{"formula": "rhombohedral Ag₂CoSn₃Se₈ (silver cobalt tin selenide)", "sg": "R-3m", "case": "neutral missing Se atom (next to 1 Ag and 3 Sn), 28-atom cell", "xc": "GGA-PBEsol", "density of states N(E) averaged over approximately EF ± 0.4 eV [states/eV per atom]": 0.320, "degree of spin polarisation around EF [%]": 4.64, "net spin magnetization integrated over the cell [μB]": 0.484, "largest local spin magnetic moment μ_spin [μB]": 0.669}
{"formula": "Ni3CuAl4", "sg": "Im-3m", "case": "Cd substituting for Al, 1 in 16", "xc": "optPBE-vdW", "density of states N(E) averaged over approximately EF ± 0.4 eV [states/eV per atom]": 0.377}
{"formula": "NbPd2", "sg": "I4/mmm", "case": "(100) surface, 10.0 Å film", "xc": "r2SCAN+D3(BJ)", "surface energy γ [J/m^2]": 3.01}
{"formula": "Ti3NbZn8", "sg": "P3m1", "xc": "r²SCAN", "density of states N(E) averaged over approximately EF ± 0.4 eV [states/eV per atom]": 0.527, "degree of spin polarisation around EF [%]": -22.24, "largest local spin magnetic moment μ_spin [μB]": 1.248}
{"formula": "tetragonal Nb-Ru-Pt compound NbRu₂Pt", "sg": "P4/mmm", "case": "Ta replacing Nb, 1 in 8", "xc": "r²SCAN", "density of states N(E) averaged over approximately EF ± 0.4 eV [states/eV per atom]": 0.724}
{"formula": "cubic K₂NiF₆ (potassium nickel fluoride)", "sg": "Fm-3m", "case": "(110) slab, 11.4 Å film", "xc": "MS1", "remark": "doubtful: it includes the strain energy of another functional's geometry", "surface energy γ [J/m^2]": 0.21}
{"formula": "Hf4FeNiAs2", "sg": "Pm", "xc": "PBEsol+DMFT", "max. long-lived d moment (PM state) [μB]": 0.293, "maximum short-time (τ = 0) d-shell moment [μB]": 1.752, "ratio of the quasiparticle effective mass to the band mass": 1.148}
{"formula": "ZrAu2", "case": "(100) film, about 7 Å thick, with Pd for the outermost Au", "xc": "GGA-PBEsol", "average nearest-neighbor distance [Å]": 2.723, "height difference Δz between the highest and lowest atoms [Å]": 4.951, "nearest-neighbour separation between a substitutional atom and the host film [Å]": 2.685}
{"formula": "monoclinic ZnMoF₆ (zinc molybdenum fluoride)", "sg": "C2/m", "case": "atomically thin sheet, 1 layer", "xc": "HSE06+SOC", "electron affinity [eV]": 5.50}
{"formula": "tetragonal CsLiHgSe₂ (cesium lithium mercury selenide)", "sg": "I-4m2", "case": "Mg replacing Li, 1 in 5", "xc": "r²SCAN", "substitution energy [eV]": 0.71}
{"formula": "rhombohedral Mn₄GaGe₃ (manganese gallium germanide)", "sg": "R3", "case": "neutral Ge-on-Ga antisite defect, 32-atom cell", "xc": "GGA-PBEsol", "mean radial displacement of the defect's first coordination shell (positive outward) [Å]": -0.004, "maximum host-atom displacement [Å]": 0.038}
{"formula": "monoclinic Sr-Ca-Ru-Ga compound SrCaRuGa", "sg": "Pm", "xc": "GGA-PBEsol", "computed energy gap [eV]": 0.00}
{"formula": "cubic Pt₃Bi₂Se₂ (platinum bismuth selenide)", "sg": "I2₁3", "case": "Br replacing Se, 1 in 8", "xc": "TM", "density of states N(E) averaged over approximately EF ± 0.4 eV [states/eV per atom]": 0.258}
{"formula": "Zn2OSe", "sg": "I-42d", "xc": "GGA-PBEsol", "atomic volume [Å3/atom]": 16.3}
{"formula": "Fe-Zn compound Fe₄Zn₃", "case": "thin (001)-oriented layer, about 10 Å thick ({100} on the underlying cubic axes), with In for the outermost Zn", "xc": "HSE", "total magnetic moment per atom [Bohr magnetons per atom]": 1.63}
{"formula": "tetragonal Y-Sc-Au-Ag compound YScAuAg", "sg": "P4mm", "xc": "GGA-PBEsol", "Debye temperature from elastic constants [K]": 246.6}
{"formula": "monoclinic Sr₂HfTiO₆ (strontium hafnium titanium oxide)", "sg": "C2/m", "case": "In replacing Ti, 1 in 4", "xc": "r²SCAN", "net spin magnetization integrated over the cell [μB]": 1, "largest local spin magnetic moment μ_spin [μB]": 0.109}
{"formula": "tetragonal Nb-Mo-Sn compound NbMoSn₄", "sg": "I4/mcm", "case": "Bi replacing Sn, 1 in 16", "xc": "GGA-PBEsol", "substitution energy [eV]": 0.40}
{"formula": "orthorhombic Ti-Ni compound Ti₂Ni₃(001) surface", "sg": "Cmcm", "case": "8.5 Å film", "xc": "r2SCAN+rVV10", "computed energy gap [eV]": 0.00}
{"formula": "orthorhombic Sc-Co-Cu-Au compound Sc₂Co₃Cu₂Au₂", "sg": "Fmm2", "xc": "r²SCAN", "density of states N(E) averaged over approximately EF ± 0.4 eV [states/eV per atom]": 0.534, "degree of spin polarisation around EF [%]": -24.90, "largest local spin magnetic moment μ_spin [μB]": 1.662}
{"formula": "TiNb2Al2", "sg": "P4/mbm", "case": "Mo substituting for Ti, 1 in 6", "xc": "r²SCAN", "density of states N(E) averaged over approximately EF ± 0.4 eV [states/eV per atom]": 0.651}
{"formula": "NiCu2Zn3", "sg": "P4/mmm", "case": "(110) surface, 5.6 Å film", "xc": "GGA-PBEsol", "workfunction [eV]": 4.48}
{"formula": "TaCoNi", "sg": "I4mm", "case": "(100) surface, 4.7 Å film", "xc": "MVS", "remark": "doubtful", "density of states N(E) averaged over approximately EF ± 0.2 eV [states/eV per atom]": 0.823, "degree of spin polarisation around EF [%]": -36.97, "largest local spin magnetic moment μ_spin [μB]": 1.652}
{"formula": "tetragonal Ti-Co-Pd compound Ti₄CoPd(101) surface", "sg": "P4/mmm", "case": "11.4 Å film", "xc": "GGA-PBEsol", "total magnetic moment per atom [Bohr magnetons per atom]": 0.00}
{"formula": "orthorhombic Sc₂InAl₂N₅ (scandium indium aluminum nitride)", "sg": "Imm2", "case": "neutral Sc-on-Al antisite defect (site 1 of 2), 50-atom cell, from the pure elements", "xc": "BLYP", "remark": "doubtful: it includes the strain energy of another functional's geometry", "formation energy E_f [eV]": -1.02}
{"formula": "rhombohedral Sc-Hf-Pd compound Sc₃HfPd₄(11-20) surface", "sg": "R-3m", "case": "6.9 Å film", "xc": "mTASK", "computed energy gap [eV]": 0.00}
{"formula": "rhombohedral Au-Zn-Ga compound Au₆Zn₈Ga", "sg": "R-3", "xc": "PET-OMAD-S (machine-learned potential)", "bulk modulus B0 [GPa]": 109}
{"formula": "monoclinic Cu₂Ga₄P₂SSe₃", "sg": "C2", "xc": "HSE", "atomic volume [Å3/atom]": 21.0}
{"formula": "orthorhombic AsCuTe₃(100) surface", "sg": "Cmc2₁", "case": "8.5 Å film", "xc": "optPBE-vdW", "electron affinity [eV]": 4.45}
{"formula": "trigonal Cd₃Se₂Te₄Zn₃", "sg": "P3m1", "case": "Mn replacing Zn (site 2 of 3), 1 in 9", "xc": "GGA-PBEsol", "net spin magnetization integrated over the cell [μB]": 5, "largest local spin magnetic moment μ_spin [μB]": 4.222}
{"formula": "Zn2SnGeAs4", "sg": "I-4", "case": "(100) surface, 5.7 Å film", "xc": "r²SCAN", "surface energy γ [J/m^2]": 0.80}
{"formula": "orthorhombic Sr₄Ti₄O₁₁ (strontium titanium oxide)", "sg": "Pmm2", "xc": "r²SCAN", "E_f [eV/atom]": -3.32}